Simulation summary

[PET-OMat-S (machine-learned potential)] MgSb2P2O10 (space group P1), Ge substituting for P (site 1 of 2), 1 in 6: substitutional energy = 2.9 eV
[r²SCAN] FrAuCl3 (space group I4/mmm, No. 139), Ni incorporated on the Au sublattice (4-fold site), 1 in 8: unit-cell parameter a = 7.557 Å, length of lattice vector c = 10.85 Å, doped-site bond distance d_avg, averaged over the 4 nearest neighbours = 2.226 Å, relative change in mean atomic volume = -2.327 %
[PBEsol+DMFT] Ti2N2S (space group P63/mmc, No. 194), As incorporated on the S sublattice, 1 in 6: largest long-lived d-shell local moment in the paramagnetic state = 0.036 μ_B, largest unscreened (instantaneous) d-shell local moment = 1.357 μ_B
[rVV10] CoCuCrS4 (space group P222, No. 16): volume per atom = 20 Å³ per atom
[HSE06] Mg6Pt2Ag (space group P-3m1), (10-11) surface, 7.2 Å film: mean density of states in a window of roughly ±0.2 eV centred on EF = 0.357 states/eV per atom
[r²SCAN] TiVGe (space group I4/mmm, No. 139), neutral vacant Ge site, 30-atom cell, from the pure elements: E_form = 4.0 eV
[r²SCAN] Ni3Se4O10Cl2 (space group C2/m, No. 12), Bi incorporated on the Se sublattice, 1 in 8 (remark: not the ground state): substitutional energy = 0.4 eV
[PET-OMat-S (machine-learned potential)] Si5Ge4Sn (space group Cm), neutral Ge vacancy (next to 1 Ge, 2 Si and 1 Sn), 30-atom cell, from the pure elements: E_form = 1.8 eV
[PBEsol+D3] In4PAsSb2 (space group Amm2, No. 38): formation enthalpy = -0.1 eV atom⁻¹
[LDA] TiAl3, thin film exposing the (111) face, about 11 Å thick, with Pt for the outermost Al: mean density of states in a window of roughly ±0.2 eV centred on EF = 0.694 states/eV per atom
[optPBE-vdW] HfPd2In (space group P4/mmm, No. 123), Al incorporated on the In sublattice, under +1.6% of biaxial strain in the (001) plane (on the ordered crystal's own axes), 1 in 8: mean density of states in a window of roughly ±0.4 eV centred on EF = 0.532 states/eV per atom
[PBEsol] GeCu2O4 (space group Fddd, No. 70): theoretical gap between the highest occupied and lowest unoccupied levels = 0.000 eV
[PBEsol] RaBiO2I(100) slab (space group Cmcm, No. 63), 9.2 Å film: VBM depth below vacuum = 4.5 eV
[PET-OMAD-S (machine-learned potential)] stannite-type Cu2HgSnSe4, Zn incorporated on the Cu sublattice, 1 in 8: substitutional energy = -0.5 eV
[AM05] Sc4SnC2Se (space group P-6m2, No. 187), neutral Se on the Sn site, 32-atom cell, from the pure elements (remark: doubtful: it includes the strain energy of another functional's geometry): E_form = -0.6 eV
[BLYP] Pb4S3Se(010) slab (space group P21/m, No. 11), 10.5 Å film: theoretical band gap = 0.9 eV
[HSE06] hcp Ba(0001) slab, 7.1 Å film: theoretical band gap = 0.0 eV [experiment: bulk Ba (phase not stated): band gap 0 eV (metallic, no gap)]
[r2SCAN+SOC] CaLa4Zn5(110) slab (space group P4/mmm, No. 123), 5.2 Å film: mean density of states in a window of roughly ±0.2 eV centred on EF = 1.199 states/eV per atom
[PBEsol] Ti2WAl (space group P4/mmm, No. 123): θD from elastic constants = 412.4 K
[HSE06] In5Al2P7 (space group P1, No. 1), Ga incorporated on the In sublattice (site 3 of 5), 1 in 10: theoretical widest DOS gap near the Fermi level EF = 2.139 eV, theoretical gap between the highest occupied and lowest unoccupied levels = 2.139 eV
[v2-sregTM] IrNi5 (space group Amm2, No. 38): mean density of states in a window of roughly ±0.2 eV centred on EF = 1.529 states/eV per atom, spin polarisation in the vicinity of the Fermi level = -61.59 %, maximum site-projected spin moment = 0.808 μ_B
[PBEsol] Ni3Ge2(0001) slab (space group R-3m, No. 166), 18.3 Å film: E_vac − EF = 4.8 eV
[r²SCAN] Sr6RhGa2(10-10) slab (space group P-62m, No. 189), 22.9 Å film: mean density of states in a window of roughly ±0.2 eV centred on EF = 0.688 states/eV per atom
[r²SCAN] LaRh4Sn6(001) slab (space group I-42m, No. 121), 4.8 Å film: surface energy per unit area = 1.1 J/m^2
[r²SCAN] InAl5AsSb5 (space group P3m1, No. 156), Ge incorporated on the Al sublattice (site 1 of 5), 1 in 20 (remark: doubtful: the moment doesn't fit the electron count, so bands are partly filled on this k-mesh): cell spin magnetic moment = 0.556 μ_B, maximum site-projected spin moment = 0.086 μ_B
[PBEsol] BaSiO3(001) slab (space group P212121, No. 19), 12.4 Å film: surface energy per unit area = 0.4 J/m^2
[r²SCAN] SrPtAuAl5 (space group Imm2, No. 44): unit-cell parameter a = 4.140 Å, b lattice parameter = 7.411 Å, length of lattice vector c = 10.03 Å, mass density = 6.631 g/cm3, avg. NN distance rNN = 2.590 Å, shortest interatomic contact = 2.392 Å
[r²SCAN] LiZnCl3, neutral vacant Cl site (2-fold site) in a sheet, 40-atom cell (remark: doubtful): VBM depth below vacuum = 6.2 eV
[optPBE-vdW] Ta8W (space group I4/mmm), neutral W-on-Ta antisite (14-fold site), 27-atom cell, W-rich (remark: doubtful: it includes the strain energy of another functional's geometry): E_form = -0.1 eV
[HSE06+D3(BJ)] ZrSnSe4 (space group P21/m), Ga substituting for Sn, 1 in 6: theoretical widest DOS gap near the Fermi level EF = 1.003 eV, theoretical gap between the highest occupied and lowest unoccupied levels = 0.000 eV
[rigid-ion Morse (force field)] Sn3SiO8 (space group P3): volume per atom = 25 Å³ per atom
[PET-OMat-S (machine-learned potential)] Y4GaAsS2 (space group P2/m, No. 10), neutral vacant As site, 32-atom cell, from the pure elements: E_form = 3.3 eV